Simulation summary

With r2SCAN, we obtain for an In atom (bonded to 6 O; 3.61 Å from the defect) at interstitial H (charge -1; as a hydroxyl; nearest metals Ga at 2.3 Å, Zn at 2.6 Å, Ga at 2.7 Å, Ga at 3.0 Å and In at 3.6 Å) in low-density amorphous InGaZnO4 (5.24 g/cm³) (remark: such values missed their lab check, which had only other elements; a learned potential made the glass; metals trap two of the electrons, and in HSE06 such forms are almost never as stable as charge +1) a C_Q(¹¹⁵In) of -188 MHz and an EFG asymmetry parameter η of 0.34.